DFT results

DFT (PBE) run on A15 Ti₃Ir (No. 223), ε_[111] = -1.6%, uniaxial finished: density of states within about 0.2 eV of the Fermi level = 1.327 states/eV per atom, energy relative to the unstrained cell = -0.688 meV/atom, uniaxial stress, positive in tension = -0.042 GPa
DFT (PBEsol) run on trigonal HfZrTiN₃ (No. 156) finished: density of states within about 0.2 eV of the Fermi level = 0.339 states/eV per atom